{"compound": "orthorhombic NaCaNbS4", "space_group": "Pnma", "method": "r²SCAN+rVV10 with independent particles and HSE06's gap", "electronic permittivity by independent particles": 5.04, "Abbe number": 9.9, "spread of the onset of absorption between polarisations [eV]": 0.03, "limiting solar efficiency of a film 500 nm thick [%]": 2.4, "absorption coefficient at 589 nm [per μm]": 0.00}
{"compound": "tetragonal Cs2CdI2Cl2", "space_group": "I4/mmm", "system": "gap: HSE06, wavelength: 589, thickness: 500", "method": "r²SCAN+rVV10 with independent particles and HSE06's gap", "electronic permittivity by independent particles": 3.40}
{"compound": "tetragonal Li2Cd3SiSb4", "space_group": "I-42m", "method": "r²SCAN with independent particles and r²SCAN's gap", "electronic permittivity by independent particles": 13.89, "spread of the onset of absorption between polarisations [eV]": 0.07}
{"compound": "tetragonal CsGa2SbSe2", "space_group": "P-4m2", "method": "r²SCAN+rVV10 with independent particles and HSE06's gap", "electronic permittivity by independent particles": 7.57, "spread of the onset of absorption between polarisations [eV]": 0.59, "limiting solar efficiency of a film 500 nm thick [%]": 25.2, "absorption coefficient at 589 nm [per μm]": 2.72}
{"compound": "orthorhombic SbSeI", "space_group": "Pnma", "method": "r²SCAN+rVV10 with independent particles and r²SCAN+rVV10's gap", "electronic permittivity by independent particles": 11.39, "spread of the onset of absorption between polarisations [eV]": 0.23}
{"compound": "cubic K3SbS4", "space_group": "I-43m", "method": "an independent-particle absorption spectrum (r²SCAN, shifted to HSE06's gap)", "electronic permittivity by independent particles": 3.96, "long-wave birefringence by independent particles": 0.000, "long-wave refractive index by independent particles": 1.99, "Abbe number": 15.5, "spread of the onset of absorption between polarisations [eV]": 0.00, "calculated height of the onset of absorption above the band gap [eV]": 0.33}
{"compound": "trigonal ordered Hf0.5Ti0.5S2", "space_group": "P-3m1", "method": "an independent-particle absorption spectrum (r²SCAN+D4, shifted to HSE06's gap)", "electronic permittivity by independent particles": 9.88, "long-wave birefringence by independent particles": 0.639, "long-wave refractive index by independent particles": 3.14, "calculated height of the onset of absorption above the band gap [eV]": 0.16}
{"compound": "trigonal SbTeI", "space_group": "P3m1", "method": "r²SCAN+rVV10 with independent particles and HSE06's gap", "electronic permittivity by independent particles": 13.84, "spread of the onset of absorption between polarisations [eV]": 0.03, "absorption coefficient at 589 nm [per μm]": 28.80}
{"compound": "tetragonal KNaAgPS4", "space_group": "I-4", "system": "gap: HSE06, wavelength: 1064, thickness: 500", "method": "r²SCAN with independent particles and HSE06's gap", "electronic permittivity by independent particles": 4.41}
{"compound": "Zn2GeMo2O8", "space_group": "P63cm", "method": "r²SCAN with independent particles and HSE06's gap", "electronic permittivity by independent particles": 5.68, "Abbe number": 12.1, "spread of the onset of absorption between polarisations [eV]": 0.14, "limiting solar efficiency of a film 500 nm thick [%]": 3.8, "absorption coefficient at 589 nm [per μm]": 0.00}
{"compound": "tetragonal Ba3Zr2O7", "space_group": "I4/mmm", "method": "r²SCAN with independent particles and HSE06's gap", "electronic permittivity by independent particles": 3.99, "Abbe number": 36.5, "spread of the onset of absorption between polarisations [eV]": 0.20, "absorption coefficient at 589 nm [per μm]": 0.00}
{"compound": "trigonal InSiTe3", "space_group": "P-31m", "method": "an independent-particle absorption spectrum (r²SCAN, shifted to HSE06's gap)", "electronic permittivity by independent particles": 11.72, "spread of the onset of absorption between polarisations [eV]": 0.05, "calculated height of the onset of absorption above the band gap [eV]": 0.65}
{"compound": "rhombohedral ordered In0.5Ga0.5Te", "space_group": "R3m", "method": "an independent-particle absorption spectrum (r²SCAN, shifted to HSE06's gap)", "electronic permittivity by independent particles": 10.53, "spread of the onset of absorption between polarisations [eV]": 0.90, "calculated height of the onset of absorption above the band gap [eV]": 0.38}
{"compound": "orthorhombic CdInCl3", "space_group": "Pnma", "method": "r²SCAN+rVV10 with independent particles and HSE06's gap", "electronic permittivity by independent particles": 4.39, "Abbe number": 13.1, "spread of the onset of absorption between polarisations [eV]": 0.81, "limiting solar efficiency of a film 500 nm thick [%]": 3.5, "absorption coefficient at 589 nm [per μm]": 0.00}
{"compound": "trigonal BiGeSbO6", "space_group": "P312", "system": "gap: HSE06, wavelength: 589, thickness: 500", "method": "r²SCAN with independent particles and HSE06's gap", "electronic permittivity by independent particles": 4.36}
{"compound": "cubic Ba2ZnMoO6", "space_group": "Fm-3m", "method": "r²SCAN with independent particles and HSE06's gap", "electronic permittivity by independent particles": 5.05, "Abbe number": 17.5, "spread of the onset of absorption between polarisations [eV]": 0.00, "absorption coefficient at 589 nm [per μm]": 0.00}